[r2SCAN meta-GGA] Li₂BaSiSSe₃ (Cm), Sb substituting for Se (site 1 of 2), 1 of 12 replaced: net spin magnetisation per cell = 1 μ_B, highest spin moment of any atom = 0.272 μ_B
[DFT (PBEsol)] H₂VO₃ (C2/c), Ta substituting for vanadium, 12.5% Ta-doped: net spin magnetisation per cell = 8 μ_B, highest spin moment of any atom = 1.399 μ_B
[BEEF-vdW] Ta₂NbVN₄ (P6̄m2), Mo substituting for vanadium, 1 of 4 replaced: calculated HOMO-LUMO energy gap ΔEHL = 0.000 eV
[N12] CaAg₂In₅ (Immm), Cu substituting for Ag, 1 of 6 replaced: density of states within about 0.4 eV of the Fermi energy = 0.334 states/eV per atom
[r2SCAN meta-GGA] Ti3Rh2NiGaAl2 (Amm2), Nb substituting for Ti (site 1 of 2), 16.7% Nb: density of states within about 0.4 eV of the Fermi energy = 0.486 states/eV per atom
[PET-OMat-S (machine-learned potential)] Cd₆Te₅Se (Cm): Debye temperature from elastic constants = 158.2 K
[PET-OMat-S (machine-learned potential)] Cd2Mg5ZnTe8 (Amm2): modulus of rigidity (Hill average) = 12.77 GPa, Young's modulus E in the Hill approximation = 34.14 GPa, Γ-point frequency of the computational cell's topmost phonon branch = 261.5 1/cm, mixing energy relative to CdZn₃Te₄ and CdMg₃Te₄ in the Pmm2 structure = 4.011 meV atom⁻¹, ν_VRH = 0.336, isotropic aggregate VP = 3.458 km/s
[DFT (PBEsol)] SrZn₂Al₅ (Immm): E_form = -0.2 eV atom⁻¹
[DSH] Ca₂NI (P6₃/mmc), neutral Ca monovacancy, calculated in a cell of 32 atoms: calculated largest energy gap near the Fermi level = 1.291 eV, calculated HOMO-LUMO energy gap ΔEHL = 0.274 eV, net spin magnetisation per cell = 2 μ_B, highest spin moment of any atom = 0.659 μ_B
[BEEF-vdW] (101̄0) Cu₁₁Al surface (P6̄2m), 3.8 Å slab (remark: doubtful: it includes the strain energy of another functional's geometry): E_surf = 1.5 J/m²
[HSE06 hybrid DFT] Ba2AgCu (R3m), (11-20) surface, 9.2 Å film: calculated band-gap energy = 0.0 eV
[DFT (PBEsol)] Sr₂CdO₃ (Imm2): cell length a = 3.556 Å, b-axis length = 14.73 Å, cell parameter along the c axis = 3.556 Å
[MS-B86bl] Ta₆NbN₇ (Pm), W substituting for Ta (site 2 of 3), 1 of 12 replaced (remark: doubtful: it includes the strain energy of another functional's geometry): energy of substitution = 1.9 eV
[GAM] thorium disilicide (P6/mmm): E_form = -0.8 eV atom⁻¹ [measured: formation enthalpy -174.1 kJ/mol (hexagonal, 298 K)]
[BEEF-vdW] ScAuAgGa, (110)-oriented slab, ~9 Å thick: density of states within about 0.2 eV of the Fermi energy = 0.550 states/eV per atom
[r2SCAN meta-GGA] PbCd2ZnSe4 (Cm), (010) surface, 10.6 Å film: E_surf = 0.2 J/m²
[PBEsol+D3] B3N2P (C222), S substituting for N (site 3 of 3), 1 in 8: calculated largest energy gap near the Fermi level = 1.007 eV, calculated HOMO-LUMO energy gap ΔEHL = 0.000 eV
[HSE06+D3(BJ)] ZrP2O6F2 (P-3), neutral P vacancy, 33-atom cell: calculated largest energy gap near the Fermi level = 3.126 eV, calculated HOMO-LUMO energy gap ΔEHL = 3.126 eV, highest spin moment of any atom = 1.293 μ_B
[r2SCAN meta-GGA] (0001) MgPd₄Sn₂ surface (R3̄m), 14.5 Å slab: work function = 4.3 eV
[r2SCAN meta-GGA] ZrGaAl2 (I4/mmm), Zn substituting for Ga, 1 in 9: density of states within about 0.4 eV of the Fermi energy = 0.327 states/eV per atom
[HSE06 hybrid DFT] LiCrGe₂O₆ (C2/c): shortest interatomic contact = 1.711 Å
[MACE-MPA-0 (machine-learned potential)] Sr₂CaPdAl₃Ge₂ (Amm2): atomic volume = 23 A^3/atom
[vdW-DF2] Ag3Br2Cl2 (P-1): Debye temperature from elastic constants = 120.2 K
[r2SCAN meta-GGA] gamma′-TaCo₃, Bi substituting for Ta, 1 of 8 replaced: density of states within about 0.4 eV of the Fermi energy = 0.855 states/eV per atom